Computed values

| crystal | case | functional | remark | result |
|---|---|---|---|---|
| interstitial H near the interface of amorphous HfO2 on amorphous InGa3Zn2O8 | 1.9 Å into the amorphous InGa3Zn2O8 from interface 2, bonded to 1 O at charge +1, bonded to 1 In at charge -1, Fermi level at the VBM of amorphous InGa3Zn2O8, against H2 molecules | HISS | one site in one model; includes a wider rearrangement of the stack; not checked against measurements | formation energy, charge state +1 -4.15 eV |
| Cl-covered Si0.5Ge0.5(001)-2×1, strained to the lattice of Si (−2.0%) | reaction SiCl2(g) + Cl* → SiCl3* (insertion in a surface bond) at a surface Si atom, 2.36 nm² cell | HSE06-D3(BJ)//r2SCAN+rVV10 | not checked against measurements; one random arrangement of the alloy | adsorption energy of the reactant before it reacts (negative values mean binding) -0.41 eV; reaction energy relative to the separated reactants -1.79 eV |